First-principles data

When an unsupported 6-cation-layer ZrO2 (100) slab cleaved from the antipolar Pbca phase (orientation given for a 10.1 × 5.3 × 5.1 Å bulk cell, each surface carrying 2 adsorbed H2O per 27 Å²) is calculated with r2SCAN+rVV10 (remark: the same calculation in HSE06 missed its lab check; sensitive to the arrangement of H; the k-mesh can miss a band edge), the IE from the bulk valence band edge (two-face mean) is 7.33 eV.
We ran one-shot HSE06 on r2SCAN+rVV10 orbitals and geometries on a freestanding (010)-oriented Hf0.5Zr0.5O2 thin film 6 cation layers thick, cut from the ferroelectric orthorhombic Pca2_1 phase (P ∥ c, alternating Hf/Zr planes, 1×2 cell, clean) (remark: not checked against measurements; it may have no barrier to the lower form; only metastable; the k-mesh can miss a band edge) and found that its mean ionization potential (IP) of the top and bottom surfaces is 8.14 eV, its mean electron affinity of the two faces is 2.79 eV and its theoretical band gap Eg (counting any surface states) is 5.35 eV.
When a freestanding (011)-oriented HfO2 thin film 8 cation layers thick, cut from the ferroelectric orthorhombic Pca2_1 phase (c as polar axis, peroxo groups on both surfaces from 1 additional O per 37 Å² on each) is calculated with r2SCAN+rVV10 (remark: the same calculation in HSE06 missed its lab check; it may have no barrier to the lower form; only metastable; the k-mesh can miss a band edge), the ionisation energy from the bulk band edge (polarisation's positive face) is 5.98 eV and the bulk-based ionization potential (IP) of the negative polar face is 7.18 eV.